Calculated properties

When the reaction O-MoCl4* + Si2H6 → O-MoHCl3* + SiH2(SiH3)Cl (ligand swap with a co-reactant; following O-H* + MoCl5 → O-MoCl4* + HCl; the grafted Mo is bonded to one O of the surface) on α-cristobalite SiO2(101) with 4.9 single Si-OH groups per nm² (1.63 nm² cell) is calculated with HSE06-D3(BJ)//r²SCAN+rVV10 with a ωB97M-V cluster correction (remark: not checked against measurements), the surface reaction barrier from the adsorbed reactant, E_act is 0.72 eV, the apparent activation energy (TS relative to the separated reactants) is 0.32 eV, the reverse activation energy from the adsorbed products is 1.12 eV and the max(E_j − E_i) over all states i and later states j of the reaction path, including the desorbed state is 0.72 eV.